1. tetragonal Sr2ZrRuO6 [I4/m, #87]: rev-vdW-DF2 density of states within about 0.2 eV of the Fermi level 0.269 states/eV per atom, spin polarisation near the Fermi level -92.74 %, largest spin moment on one atom 1.407 μB
2. orthorhombic Ti3Al5 [Pmmm, #47], +3% biaxial strain in the (010) plane, other dimensions held: PBEsol density of states within about 0.2 eV of the Fermi level 0.637 states/eV per atom, energy relative to the unstrained cell 22.96 meV/atom, mean in-plane stress, positive in tension 7.274 GPa
3. cubic Mn [Im-3m, #229]: r2SCAN (remark: not the ground state) density of states within about 0.2 eV of the Fermi level 1.567 states/eV per atom, mean Fermi velocity 3.834 10⁵ m/s, spin polarisation near the Fermi level -10.75 %, largest spin moment on one atom 2.543 μB; vs experiment: Mn (γ): ordered moment = 2.3 μB (for Mn, antiferromagnetic state)
4. rhombohedral Hg4Sb [R-3m, #166], at 4.5 GPa: LAK density of states within about 0.2 eV of the Fermi level 0.358 states/eV per atom